Relaxed structures from a DFT study of the Ga vacancy at the perfect basal screw dislocation in GaN (P63mc)

They can include metastable forms and reference structures, such as a clean host or a free molecule. Learned potentials proposed many of the starting structures, and made any amorphous part.

The defect in the perfect supercell (Ga287N288, charge +3), relaxed in r2SCAN:
575
Lattice="16.5425 -15.5511 0 16.5425 15.5511 0 0 0 12.7345" pbc="T T T"
Ga 14.695 -12.936 0.027
N 20.203 -11.068 0.02
N 14.711 -11.015 0.005
Ga 12.865 -10.363 0.001
Ga 18.386 -10.385 0.015
N 12.874 -8.42 0.002
N 18.38 -8.445 0.006
N 23.889 -8.419 0.005
Ga 9.196 -7.778 0.002
Ga 14.713 -7.787 0.004
Ga 20.216 -7.78 0.009
N 9.19 -5.824 0.003
N 14.709 -5.837 0.003
N 20.215 -5.833 0.004
Ga 7.358 -5.184 0.003
Ga 12.872 -5.188 0.004
Ga 18.38 -5.184 0.005
Ga 23.886 -5.19 0.001
N 7.341 -3.227 0.005
N 12.866 -3.236 0.004
N 18.379 -3.234 0.002
Ga 3.618 -2.55 0.006
Ga 9.19 -2.595 0.006
Ga 14.705 -2.593 0.003
Ga 20.216 -2.593 0.001
N 9.164 -0.641 0.007
N 14.701 -0.64 0.002
N 20.219 -0.64 -0.001
Ga 7.335 0.005 0.017
Ga 12.864 -0.003 0.005
Ga 18.38 0 0.001
Ga 29.358 -0.001 0.011
N 7.346 1.951 0.017
N 12.864 1.951 0.005
N 18.382 1.956 -0.001
Ga 9.194 2.59 0.01
Ga 14.704 2.588 0.001
Ga 20.22 2.59 -0.001
N 9.185 4.54 0.006
N 20.221 4.55 -0.001
N 25.739 4.542 -0.001
Ga 7.354 5.184 0.01
Ga 12.862 5.176 0.002
Ga 23.898 5.182 -0.001
N 12.861 7.136 -0.001
N 23.898 7.14 0
Ga 9.185 7.77 0.002
Ga 14.695 7.758 0.005
Ga 20.232 7.757 -0.001
N 14.697 9.731 0.005
N 20.228 9.725 0
Ga 18.399 10.29 0.02
N 3.371 -0.485 0.11
N 1.914 0.036 0.124
N 1.892 1.625 0.095
Ga 3.708 2.539 0.051
N 1.16 -0.488 1.375
Ga 32.237 0.033 1.52
Ga 17.498 12.998 1.532
N 15.645 -13.599 1.586
Ga 17.485 -13.012 1.64
N 17.48 -11.068 1.592
N 11.956 -11.013 1.591
Ga 15.638 -10.38 1.599
Ga 21.139 -10.377 1.606
N 10.116 -8.418 1.592
N 15.633 -8.436 1.596
N 21.132 -8.431 1.596
Ga 11.952 -7.776 1.594
Ga 17.465 -7.779 1.597
Ga 22.971 -7.78 1.597
N 6.428 -5.812 1.592
N 11.95 -5.827 1.594
N 17.463 -5.833 1.595
N 22.97 -5.83 1.593
Ga 10.114 -5.187 1.594
Ga 15.626 -5.187 1.594
Ga 21.133 -5.186 1.595
Ga 26.64 -5.192 1.59
N 4.566 -3.191 1.567
N 10.105 -3.233 1.595
N 15.623 -3.236 1.594
N 21.135 -3.235 1.593
N 26.652 -3.237 1.587
Ga 6.428 -2.59 1.591
Ga 11.948 -2.596 1.595
Ga 17.46 -2.592 1.594
Ga 22.971 -2.596 1.591
Ga 28.481 -2.608 1.587
N 28.497 -0.652 1.59
N 6.383 -0.635 1.591
N 11.938 -0.642 1.595
N 17.46 -0.639 1.592
N 22.978 -0.642 1.589
Ga 10.104 -0.004 1.597
Ga 15.622 -0.002 1.594
Ga 21.137 -0.002 1.591
Ga 26.642 -0.004 1.591
N 10.105 1.949 1.6
N 26.661 1.946 1.588
N 4.613 1.963 1.642
N 15.623 1.954 1.593
N 21.141 1.953 1.59
Ga 6.457 2.602 1.616
Ga 11.948 2.587 1.597
Ga 17.462 2.589 1.592
Ga 22.978 2.589 1.59
Ga 28.487 2.593 1.595
N 6.432 4.544 1.603
N 11.944 4.542 1.594
N 17.463 4.55 1.589
N 22.981 4.544 1.59
Ga 10.107 5.179 1.598
Ga 15.622 5.174 1.592
Ga 21.143 5.178 1.592
Ga 26.655 5.183 1.591
N 10.104 7.133 1.594
N 15.622 7.136 1.589
N 21.142 7.138 1.592
Ga 11.939 7.767 1.592
Ga 17.459 7.755 1.595
Ga 22.981 7.776 1.592
N 11.942 9.726 1.589
N 17.459 9.724 1.591
Ga 15.632 10.369 1.586
Ga 21.143 10.379 1.588
N 15.666 12.358 1.563
Ga 4.569 0.036 1.66
N 31.325 -0.635 3.111
N 18.378 12.358 3.134
N 18.406 -13.59 3.226
Ga 14.708 -12.956 3.19
N 14.716 -11.015 3.186
N 20.224 -11.002 3.205
Ga 12.871 -10.366 3.184
Ga 18.387 -10.375 3.194
N 12.873 -8.42 3.185
N 18.378 -8.431 3.188
N 23.889 -8.417 3.19
Ga 9.197 -7.778 3.184
Ga 14.709 -7.778 3.186
Ga 20.217 -7.78 3.19
N 9.192 -5.824 3.185
N 14.708 -5.83 3.185
N 20.216 -5.832 3.187
N 25.727 -5.827 3.182
Ga 7.359 -5.187 3.185
Ga 12.87 -5.186 3.186
Ga 18.38 -5.185 3.187
Ga 23.887 -5.188 3.184
N 7.341 -3.229 3.18
N 12.865 -3.234 3.187
N 18.378 -3.234 3.186
N 23.893 -3.235 3.182
N 29.428 -3.229 3.167
Ga 3.689 -2.59 3.194
Ga 9.191 -2.597 3.186
Ga 14.704 -2.594 3.186
Ga 20.215 -2.593 3.184
Ga 25.726 -2.599 3.179
N 3.701 -0.641 3.235
N 9.175 -0.643 3.186
N 14.701 -0.641 3.185
N 20.218 -0.64 3.183
N 25.737 -0.645 3.178
Ga 1.912 0.036 3.17
Ga 7.347 -0.002 3.192
Ga 12.864 -0.004 3.187
Ga 18.379 -0.002 3.185
Ga 23.892 -0.004 3.181
Ga 29.44 -0.003 3.159
N 7.354 1.947 3.203
N 12.864 1.95 3.188
N 23.901 1.95 3.181
N 29.427 1.944 3.175
N 18.382 1.954 3.183
Ga 3.7 2.618 3.228
Ga 9.197 2.589 3.195
Ga 14.704 2.586 3.186
Ga 20.22 2.588 3.183
Ga 25.733 2.589 3.181
N 9.186 4.54 3.19
N 14.702 4.544 3.183
N 20.222 4.545 3.182
N 25.74 4.541 3.182
Ga 7.354 5.186 3.196
Ga 12.864 5.178 3.185
Ga 18.385 5.176 3.183
Ga 23.9 5.181 3.182
N 12.866 7.136 3.181
N 18.386 7.138 3.179
N 23.9 7.137 3.181
Ga 9.185 7.771 3.186
Ga 14.7 7.77 3.178
Ga 20.223 7.776 3.179
N 14.708 9.737 3.166
N 20.218 9.746 3.175
Ga 12.863 10.36 3.176
Ga 18.384 10.375 3.17
Ga 14.717 12.958 3.162
N 0.928 -0.642 4.71
N 28.517 -0.645 4.745
Ga 32.175 0.005 4.742
Ga 17.46 12.949 4.742
N 15.634 -13.603 4.774
Ga 17.461 -12.944 4.797
N 11.957 -11.014 4.774
N 17.465 -11.008 4.79
Ga 15.625 -10.36 4.78
Ga 21.146 -10.357 4.795
N 10.116 -8.419 4.775
N 15.625 -8.419 4.78
N 21.134 -8.415 4.786
Ga 11.952 -7.776 4.777
Ga 17.462 -7.775 4.781
Ga 22.974 -7.774 4.782
N 6.437 -5.824 4.776
N 11.951 -5.826 4.778
N 17.462 -5.829 4.779
N 22.971 -5.825 4.777
Ga 10.115 -5.188 4.777
Ga 15.624 -5.184 4.779
Ga 21.133 -5.185 4.778
Ga 26.645 -5.191 4.771
N 4.597 -3.235 4.775
N 10.105 -3.234 4.778
N 15.621 -3.234 4.779
N 21.135 -3.234 4.776
N 26.657 -3.234 4.767
Ga 6.443 -2.599 4.782
Ga 11.948 -2.596 4.779
Ga 17.46 -2.593 4.778
Ga 22.971 -2.596 4.773
Ga 28.49 -2.601 4.758
N 6.441 -0.645 4.795
N 11.941 -0.643 4.779
N 17.46 -0.64 4.777
N 22.977 -0.642 4.772
Ga 4.626 0.005 4.811
Ga 10.108 -0.006 4.781
Ga 15.621 -0.004 4.779
Ga 21.136 -0.003 4.775
Ga 26.66 -0.005 4.761
N 10.107 1.947 4.786
N 26.663 1.946 4.77
N 4.604 1.95 4.808
N 15.622 1.951 4.777
N 21.142 1.952 4.774
Ga 6.448 2.596 4.796
Ga 11.948 2.586 4.78
Ga 17.461 2.587 4.775
Ga 22.978 2.589 4.773
Ga 28.491 2.589 4.768
N 6.433 4.542 4.788
N 11.944 4.541 4.776
N 17.462 4.545 4.772
N 22.982 4.544 4.773
Ga 10.108 5.179 4.781
Ga 15.623 5.177 4.773
Ga 21.143 5.18 4.772
Ga 26.657 5.181 4.774
N 10.104 7.133 4.777
N 15.625 7.139 4.767
N 21.142 7.141 4.769
Ga 11.941 7.768 4.772
Ga 17.463 7.769 4.765
Ga 22.984 7.769 4.774
N 11.946 9.726 4.764
N 17.463 9.737 4.755
Ga 15.621 10.358 4.762
Ga 21.148 10.357 4.772
N 15.629 12.32 4.753
N 31.258 -0.647 6.334
Ga 1.851 0 6.29
Ga 29.407 -0.003 6.341
N 14.701 9.724 6.35
Ga 18.387 10.352 6.341
N 18.382 12.319 6.338
Ga 14.694 12.946 6.337
N 18.382 -13.61 6.387
Ga 14.696 -12.952 6.354
N 14.71 -11.012 6.372
N 20.217 -11.011 6.384
Ga 12.867 -10.365 6.367
Ga 18.387 -10.356 6.378
N 12.871 -8.419 6.37
N 18.38 -8.417 6.377
N 23.889 -8.418 6.374
Ga 9.199 -7.78 6.368
Ga 14.705 -7.772 6.371
Ga 20.218 -7.77 6.376
N 9.196 -5.827 6.37
N 14.706 -5.825 6.372
N 20.216 -5.824 6.372
N 25.728 -5.827 6.362
Ga 7.364 -5.193 6.367
Ga 12.868 -5.184 6.371
Ga 18.378 -5.185 6.373
Ga 23.888 -5.186 6.367
N 7.352 -3.237 6.373
N 12.862 -3.233 6.373
N 18.378 -3.234 6.371
N 23.894 -3.234 6.364
N 29.41 -3.238 6.353
Ga 3.684 -2.606 6.362
Ga 9.197 -2.599 6.373
Ga 14.703 -2.595 6.372
Ga 20.215 -2.594 6.369
Ga 25.727 -2.599 6.357
N 3.673 -0.646 6.389
N 9.192 -0.646 6.379
N 14.699 -0.641 6.372
N 20.219 -0.641 6.367
N 25.742 -0.645 6.352
Ga 7.372 -0.003 6.381
Ga 12.861 -0.005 6.374
Ga 18.38 -0.002 6.368
Ga 23.894 -0.004 6.36
N 7.352 1.946 6.387
N 12.863 1.949 6.373
N 23.902 1.95 6.364
N 29.415 1.945 6.362
N 18.382 1.954 6.367
Ga 3.684 2.601 6.387
Ga 9.197 2.588 6.379
Ga 14.703 2.586 6.369
Ga 20.221 2.588 6.365
Ga 25.735 2.588 6.361
N 9.187 4.539 6.374
N 14.702 4.543 6.364
N 20.223 4.546 6.364
N 25.742 4.54 6.366
Ga 7.355 5.184 6.378
Ga 12.862 5.175 6.368
Ga 18.384 5.175 6.361
Ga 23.901 5.179 6.365
N 12.862 7.133 6.364
N 18.384 7.137 6.356
N 23.902 7.134 6.366
Ga 9.185 7.77 6.368
Ga 14.697 7.762 6.356
Ga 20.224 7.765 6.362
N 20.221 9.728 6.363
Ga 12.857 10.354 6.355
Ga 17.441 -12.936 7.948
Ga 28.475 -2.61 7.938
N 0.9 -0.663 7.923
N 28.49 -0.653 7.93
Ga 4.641 0 7.945
Ga 26.638 -0.004 7.944
Ga 32.149 0.011 7.913
Ga 28.486 2.594 7.949
Ga 17.458 7.752 7.941
N 11.939 9.722 7.947
N 17.456 9.722 7.931
Ga 15.613 10.343 7.936
Ga 21.154 10.352 7.948
N 15.619 12.31 7.936
Ga 17.445 12.924 7.911
N 15.624 -13.605 7.955
N 11.957 -11.012 7.962
N 17.463 -11.013 7.975
Ga 15.623 -10.357 7.959
Ga 21.141 -10.36 7.969
N 10.116 -8.418 7.962
N 15.625 -8.42 7.964
N 21.133 -8.419 7.97
Ga 11.952 -7.776 7.962
Ga 17.463 -7.779 7.971
Ga 22.973 -7.775 7.965
N 6.44 -5.824 7.961
N 11.95 -5.826 7.964
N 17.463 -5.832 7.967
N 22.972 -5.826 7.96
Ga 10.114 -5.188 7.964
Ga 15.625 -5.186 7.965
Ga 21.133 -5.186 7.965
Ga 26.639 -5.194 7.953
N 4.593 -3.235 7.96
N 10.103 -3.233 7.97
N 15.622 -3.235 7.964
N 21.136 -3.235 7.961
N 26.647 -3.238 7.952
Ga 6.445 -2.607 7.964
Ga 11.947 -2.596 7.967
Ga 17.46 -2.593 7.962
Ga 22.972 -2.596 7.957
N 6.436 -0.651 7.978
N 11.937 -0.642 7.97
N 17.46 -0.639 7.961
N 22.98 -0.642 7.954
Ga 10.102 -0.006 7.977
Ga 15.621 -0.002 7.962
Ga 21.138 -0.002 7.957
N 4.59 1.941 7.984
N 10.103 1.946 7.973
N 26.66 1.946 7.956
N 15.623 1.954 7.961
N 21.142 1.953 7.958
Ga 6.445 2.594 7.974
Ga 11.946 2.585 7.965
Ga 17.462 2.589 7.958
Ga 22.979 2.588 7.956
N 6.428 4.538 7.971
N 11.942 4.54 7.961
N 17.463 4.549 7.956
N 22.983 4.544 7.958
Ga 10.105 5.177 7.965
Ga 15.621 5.172 7.955
Ga 21.144 5.177 7.955
Ga 26.655 5.182 7.959
N 10.102 7.131 7.961
N 15.621 7.134 7.95
N 21.144 7.138 7.955
Ga 11.938 7.764 7.954
Ga 22.986 7.768 7.957
Ga 1.995 0.089 9.238
Ga 14.697 -12.937 9.521
N 25.727 -5.828 9.548
N 23.892 -3.235 9.55
N 29.401 -3.239 9.537
Ga 3.692 -2.621 9.545
Ga 25.725 -2.6 9.544
N 31.25 -0.665 9.51
N 25.739 -0.645 9.543
Ga 23.891 -0.004 9.547
Ga 29.348 -0.002 9.514
N 23.901 1.949 9.549
N 29.422 1.941 9.549
Ga 20.221 2.589 9.549
Ga 25.733 2.589 9.547
N 20.222 4.549 9.548
Ga 18.384 5.179 9.547
N 12.858 7.131 9.548
N 18.384 7.15 9.544
Ga 14.692 7.751 9.537
Ga 20.233 7.759 9.548
N 14.69 9.719 9.528
Ga 12.842 10.349 9.537
Ga 18.401 10.292 9.499
N 18.384 12.314 9.505
Ga 14.679 12.923 9.507
N 18.383 -13.627 9.56
N 14.716 -11.013 9.558
N 20.217 -11.015 9.565
Ga 12.866 -10.363 9.554
Ga 18.378 -10.393 9.579
N 12.873 -8.42 9.555
N 18.375 -8.447 9.568
N 23.887 -8.42 9.558
Ga 9.197 -7.778 9.553
Ga 14.711 -7.782 9.56
Ga 20.214 -7.786 9.563
N 9.19 -5.824 9.556
N 14.708 -5.833 9.559
N 20.214 -5.836 9.556
Ga 7.357 -5.187 9.556
Ga 12.871 -5.187 9.556
Ga 18.38 -5.185 9.557
Ga 23.887 -5.188 9.552
N 7.336 -3.228 9.569
N 12.865 -3.235 9.557
N 18.379 -3.235 9.554
Ga 9.188 -2.597 9.562
Ga 14.705 -2.594 9.555
Ga 20.216 -2.592 9.552
N 3.662 -0.662 9.574
N 9.16 -0.642 9.573
N 14.701 -0.64 9.555
N 20.22 -0.639 9.55
Ga 7.328 -0.003 9.586
Ga 12.864 -0.004 9.558
Ga 18.38 -0.001 9.552
N 7.34 1.944 9.572
N 12.864 1.951 9.557
N 18.382 1.956 9.551
Ga 3.707 2.615 9.571
Ga 9.19 2.586 9.563
Ga 14.704 2.588 9.553
N 9.182 4.538 9.558
N 14.702 4.547 9.55
N 25.74 4.541 9.55
Ga 7.35 5.183 9.562
Ga 12.86 5.173 9.552
Ga 23.899 5.18 9.55
N 23.9 7.137 9.553
Ga 9.183 7.769 9.553
N 20.233 9.732 9.551
N 15.628 -13.624 11.146
N 11.956 -11.014 11.144
N 10.115 -8.418 11.144
N 15.637 -8.448 11.148
Ga 11.952 -7.776 11.146
Ga 22.97 -7.781 11.149
N 6.426 -5.812 11.146
N 11.949 -5.827 11.147
N 17.463 -5.834 11.149
N 22.969 -5.831 11.144
Ga 10.114 -5.186 11.147
Ga 15.626 -5.186 11.148
Ga 21.132 -5.187 11.146
Ga 26.639 -5.193 11.14
N 15.623 -3.236 11.147
N 21.135 -3.236 11.144
N 26.65 -3.237 11.138
Ga 11.948 -2.596 11.148
Ga 17.461 -2.592 11.145
Ga 22.971 -2.596 11.142
Ga 28.477 -2.608 11.132
N 11.937 -0.642 11.149
N 17.461 -0.639 11.144
N 22.978 -0.642 11.14
N 28.501 -0.647 11.132
Ga 15.623 -0.001 11.146
Ga 21.137 -0.001 11.142
Ga 26.638 -0.004 11.137
Ga 31.824 0.09 11.116
N 26.661 1.946 11.14
N 15.624 1.955 11.144
N 21.141 1.954 11.142
Ga 11.947 2.587 11.148
Ga 17.462 2.591 11.142
Ga 22.979 2.588 11.141
Ga 28.486 2.594 11.14
N 11.942 4.542 11.145
N 22.982 4.544 11.142
N 17.462 4.553 11.14
Ga 10.105 5.178 11.148
Ga 15.621 5.178 11.141
Ga 21.144 5.175 11.141
Ga 26.653 5.183 11.143
N 10.103 7.132 11.145
N 15.621 7.149 11.138
N 21.144 7.136 11.14
Ga 11.938 7.764 11.14
Ga 17.46 7.76 11.134
Ga 22.983 7.775 11.143
N 11.942 9.724 11.137
N 17.457 9.766 11.127
Ga 15.573 10.292 11.128
N 15.592 12.312 11.118
Ga 17.447 12.514 11.108
Ga 17.491 -13.087 11.197
N 17.481 -11.126 11.181
Ga 15.644 -10.394 11.153
Ga 21.135 -10.381 11.166
N 21.13 -8.436 11.156
Ga 17.464 -7.779 11.152
N 4.559 -3.192 11.17
N 10.105 -3.233 11.15
Ga 6.423 -2.589 11.159
N 6.338 -0.632 11.189
Ga 4.508 0.033 11.183
Ga 10.104 -0.004 11.155
N 10.104 1.948 11.153
N 4.581 1.952 11.167
Ga 6.443 2.594 11.163
N 6.425 4.536 11.156
Ga 21.141 10.372 11.152
N 25.727 -5.827 12.732
N 23.893 -3.236 12.733
N 29.411 -3.236 12.724
Ga 25.725 -2.6 12.731
N 31.267 -0.662 12.724
N 25.739 -0.645 12.73
Ga 23.892 -0.004 12.732
N 23.901 1.949 12.732
N 29.423 1.941 12.731
Ga 25.733 2.59 12.732
N 14.702 4.548 12.733
Ga 18.383 5.18 12.732
N 18.382 7.151 12.728
Ga 12.846 10.352 12.732
N 18.373 12.296 12.71
Ga 14.689 12.929 12.732
